Simulation summary

| formula | case | functional | remark | energy of adsorption before the reaction step (negative if bound) [eV] | reaction energy from the separated reactants to the product [eV] |
|---|---|---|---|---|---|
| Si(100)(2×1)-F, one F atop each dimer atom | etch step (*Ge)(*Si)SiF2 + HF(g) → (*Si)SiF3 + *GeH (HF breaking the Si-Ge back bond; once the site has reacted with 1 F2; Ge in place of one of the site's Si neighbours), 1.18 nm² slab cell | rev-vdW-DF2//r²SCAN+rVV10 | not checked against measurements | -0.28 | -0.98 |